{"formula": "InPrO3", "sg": "Pnma", "xc": "r2SCAN meta-GGA", "largest Brillouin figure n⁷p²/ρv [10⁻⁹ m² s/kg]": 20.5, "change of the mean refractive index with pressure [10⁻³ per GPa]": -1.67, "largest stress-optic coefficient [per TPa]": 4.7, "largest acousto-optic figure of merit for longitudinal sound [10⁻¹⁵ s³/kg]": 1.19}
{"formula": "PtCa3Sr", "sg": "I4mm", "xc": "r²SCAN, from the optical spectrum", "plasma energy of the free electrons [eV]": 2.21}
{"formula": "Rb2ZrS4", "sg": "Pbca", "xc": "r²SCAN+rVV10", "magnetic moment [μB per atom]": 0.00}
{"formula": "LuOI", "sg": "R-3m", "case": "temperature: 300", "xc": "Boltzmann equation in r²SCAN+rVV10", "mean lattice thermal conductivity at 300 K by the Boltzmann equation in r2SCAN [W/(m K)]": 9.22, "lattice thermal conductivity in its worst direction at 300 K by the Boltzmann equation in r2SCAN [W/(m K)]": 1.29, "ratio of the lattice thermal conductivity in r2SCAN with dispersion forces at 300 K in the best direction to that in the worst": 10.2, "mean width of the phonons, as a share of their frequency, in r2SCAN with dispersion forces at 300 K [%]": 1.2, "share of the lattice thermal conductivity that is tunnelling between modes at 300 K by the Boltzmann equation in r2SCAN [%]": 1}
{"formula": "Sc2Se2BrCl", "sg": "Pmm2", "xc": "a calculation of effective masses (r²SCAN on HSE06+D3's structure, without spin-orbit coupling)", "mean hole mass [mₑ]": 0.57, "density-of-states mass of the electrons [mₑ]": 1.79, "electron mass in the lightest direction [mₑ]": 1.23, "electron mass in the heaviest direction [mₑ]": 1.69, "electrons' distance to the next band at their edge [eV]": 0.05, "density-of-states mass of the holes [mₑ]": 1.61}
{"formula": "Sn2Cs2S5", "sg": "C2/c", "xc": "r²SCAN+rVV10", "computed Kane energy of the transition across the least direct gap [eV]": 0.00}
{"formula": "Ga2HgSe4", "sg": "I-42m", "xc": "at 0 K, r²SCAN+rVV10", "largest clamped Pockels coefficient r [pm/V]": 7.84, "largest clamped n³r [pm/V]": 176.3, "clamped n³r over the permittivity along the field in the best direction [pm/V]": 13.17}
{"formula": "Ba3B2S6", "sg": "R-3c", "xc": "r²SCAN+rVV10", "formation energy [eV per atom]": -1.66}
{"formula": "ZnSe", "xc": "PBEsol, with HSE06's band energies", "momentum relaxation time of holes [fs]": 31, "hole mobility from full matrix elements, along the best axis [cm²/(V s)]": 81, "holes' density-of-states mass on HSE06's bands [mₑ]": 0.99, "size of the Seebeck coefficient with 10¹⁸ holes per cm³, by that model [μV/K]": 450, "weighted hole mobility, the mobility times the density-of-states mass to the power 3/2 [cm²/(V s)]": 80, "acoustic phonons' share of the holes' resistance, to the nearest 5% [%]": 5}
{"formula": "MnSbSe2I", "sg": "C2/m", "xc": "r²SCAN+rVV10", "magnetic moment [μB per atom]": 0.00}
{"formula": "Cs2Ti2O5", "sg": "R-3m", "xc": "r²SCAN+rVV10", "formation energy [eV per atom]": -2.85}
{"formula": "Rb2Se2", "sg": "P-62m", "xc": "r²SCAN+rVV10", "formation energy [eV per atom]": -1.10}